## rutile O2Sn (P4_2/mnm, No. 136), Ag at the Sn position, most favourable atomic arrangement for each defect charge
DFT-HSE06 results
remark: the supercell may bias an open shell's anisotropy; not checked against measurements
(+1/0) charge transition level above the VBM at -1.5% hydrostatic volume change: 0.934 eV
(+1/0) charge transition level above the VBM at +1.5% hydrostatic volume change: 0.839 eV
ε(+1/0) − E_VBM at -2% biaxial (001) strain: 0.914 eV
ε(+1/0) − E_VBM at +2% biaxial (001) strain: 0.716 eV
(+1/0) charge transition level above the VBM at -1% strain under uniaxial stress along [100]: 0.893 eV
(+1/0) charge transition level above the VBM at +1% strain under uniaxial stress along [100]: 0.884 eV

## ordered Hf0.5Zr0.5O2 (Pc, No. 7), complex formed by W at the Hf position and a H interstitial, atomically ordered alloy, global-minimum geometry for each charge state q
DFT-HSE06 results
remark: the supercell may bias an open shell's anisotropy; not checked against measurements
(+1/0) charge transition level above the VBM at -1.5% hydrostatic volume change: 3.785 eV
(+1/0) charge transition level above the VBM at +1.5% hydrostatic volume change: 3.838 eV
ε(+1/0) − E_VBM at -2% biaxial (001) strain: 3.835 eV
ε(+1/0) − E_VBM at +2% biaxial (001) strain: 3.784 eV
(+1/0) charge transition level above the VBM at -1% strain under uniaxial stress along [100]: 3.779 eV
(+1/0) charge transition level above the VBM at +1% strain under uniaxial stress along [100]: 3.832 eV